| formula | system | theory | remark | result |
|---|---|---|---|---|
| O interstitial near the amorphous Al2O3/amorphous InGaZn4O7 interface | 0.3 Å into the amorphous Al2O3 from interface 2, bonded to 1 Al + 1 O at charge 0, bonded to 2 Al + 1 Ga at charge -2, Fermi level at the VBM of amorphous InGaZn4O7, against O2 molecules | r2SCAN | one site in one model; not converged with the cell's size; not checked against measurements | defect formation energy E_f for q = -1 1.26 eV; defect formation energy E_f for q = -2 1.89 eV |
| CH2C(C)CH2/Ru(0001) adsorption system | - | r2SCAN+rVV10//rev-vdW-DF2 | the same calculation in rev-vdW-DF2 missed its lab check | formation energy relative to CH4(g) and H2(g) 3.51 eV |
| low-density amorphous InGaZnO4 (4.75 g/cm³) with one O atom replaced by N | fourfold oxygen site, bonds before substitution 1.84 and 2.02 Å to Ga, 2.25 Å to In and 2.35 Å to Zn, ε_F at the CBM, ½N2 and ½O2 as references | r2SCAN | a learned potential made the glass; not checked against measurements, and a related check on crystals missed; one site in one model | E^f (q = +1) 5.39 eV; E^f (q = -1) 3.95 eV |
| CH2CHC/Rh(211) adsorption system | - | optB88-vdW//rev-vdW-DF2 | the same calculation in rev-vdW-DF2 missed its lab check | formation energy relative to CH4(g) and H2(g) 2.21 eV |